DFT results

* Fe interstitial at the graded Si(110)/SiO2 interface, 1.59×10¹⁴ cm⁻²: HSE06 hybrid DFT (remark: energies inside the insulator are largely the cost of charging the slab; an idealized interface; this method failed its lab check) energy relative to the main interface site (as an interstitial, in the interior of Si) -0.01 eV, energy relative to the main interface site (as an interstitial, in the interface) 0.00 eV
* Bi substituting for Ge at the interface between GaAs and the Ge(001) substrate, 1.55×10¹⁴ cm⁻²: HSE06 hybrid DFT energy relative to the main interface site (in place of Ge, in the interior of Ge) 0.06 eV, energy relative to the main interface site (in place of Ge, in the third atomic layer of Ge) 0.02 eV, energy relative to the main interface site (in place of Ge, in the first atomic layer of Ge) 0.00 eV